DFT results

We ran r²SCAN+rVV10 on cubic perovskite potassium trifluorozincate and found that its cohesive energy per atom is 3.93 eV per atom.
When rutile-type nickel difluoride is calculated with r2SCAN, the a-axis lattice constant is 4.649 Å and the lattice parameter c is 3.061 Å. As measured, it has a = 4.65, c = 3.083 Å (rutile).